Calculated properties

PBE run on wurtzite MgTe, neutral tellurium self-interstitial, supercell size: 36 atoms, chemical potential limit: Mg-rich finished: defect formation energy = 3.16 eV
WC run on monoclinic ZnSeO4 in P2/c, (001) surface, film thickness 7.2 Å (remark: doubtful: the cells may differ in a second way, such as a distortion that only some of them made, so their differences needn't come from the stated change) finished: calculated band gap = 2.01 eV